Compound, System, Theory, Remark, Δ(ΔBE) vs. crystalline β-Ga2O3 (mean O 1s BE minus mean Ga 2p BE) [eV], "Shift in mean XPS binding energy difference (O 1s − Zn 2p), referenced to crystalline ZnO [eV]"
a-GaZnO (Ga:Zn = 1:1), "quenched structure 8, no defects", LAK ΔSCF on r2SCAN geometries, such values missed their lab check; a learned potential made the glass, -0.17, -0.17